According to r²SCAN+rVV10, CuAlTe2 (Pm) has a mean Bader charge (Cu) of 0.07 e, a mean Bader charge (Al) of 2.00 e and a mean Bader charge (Te) of -1.04 e. At the r2SCAN meta-GGA level, HfZrAg4 (P4/mmm) shows a net moment of 0.03 μB/atom. At the r2SCAN meta-GGA level, Ti<sub>3</sub>PtN (R-3c) shows a mean Bader basin volume (Ti) of 9.6 Å³, a mean Bader basin volume (Pt) of 28.3 Å³ and a mean Bader basin volume (N) of 11.1 Å³. At the r²SCAN+rVV10 level, Rb2PuSnTe4 (P2/m) shows a sizes of spin moments (with spin-orbit coupling, Pu) of 4.59 μB and a net spin moment (with spin-orbit coupling) of 4.36 μB per formula unit. According to r2SCAN meta-GGA, La6PdZn (I4/mmm) has a net moment of 0.00 μB/atom. At the r²SCAN+rVV10 level, HgZr<sub>2</sub>Br<sub>4</sub> (C2/m) shows an energy above hull of 81 meV/atom, a cohesive energy of 3.88 eV/atom, a density of 5.55 g/cm³ and a formation energy with spin-orbit coupling of -1.203 eV/atom. At the r2SCAN meta-GGA level, Sr<sub>2</sub>ZnO<sub>3</sub> (Immm) shows an electrons per atom (filled shells, Zn 3d) of 9.9, a band centre from the valence band top (filled shells, Zn 3d) of -5.99 eV, an electrons per atom (filled shells, O 2p) of 5.4 and a band centre from the valence band top (filled shells, O 2p) of -2.16 eV. According to r²SCAN+rVV10, Na(H<sub>3</sub>PO<sub>4</sub>)(HSO<sub>4</sub>) (P2<sub>1</sub>) has a mean Bader charge (Na) of 0.91 e, a mean Bader charge (H) of 0.68 e, a mean Bader charge (P) of 3.89 e, a mean Bader charge (S) of 4.07 e and a mean Bader charge (O) of -1.45 e.